Task: estimate the CCSD(T)//ωB97X-D3(BJ) result for the RhOI⁺ + I + 2e⁻ channel in electron ionization of gaseous RhOI₂ (remark: not checked against measurements; some of this molecule's thresholds have a large triples correction; includes a large, rough spin-orbit shift; a ground state's spin is unsure).
Answer: thermochemical onset at 0 K 11.16 eV